Calculated properties

TiN (space group Fm-3m), in tension along [210], other stresses relaxed by r²SCAN => lowest phonon frequency at 7.5% tensile strain (small-supercell wavevectors, translational modes excluded, negative if imaginary) 2.16 THz, lowest phonon frequency at 10% tensile strain (small-supercell wavevectors, translational modes excluded, negative if imaginary) 0.90 THz
iridium (space group Fm-3m, cubic), sheared along [001] on (110), cell otherwise free to relax by r²SCAN => lowest phonon frequency at 7% shear strain (small-supercell wavevectors, translational modes excluded, negative if imaginary) 2.16 THz, lowest phonon frequency at 10.5% shear strain (small-supercell wavevectors, translational modes excluded, negative if imaginary) 0.49 THz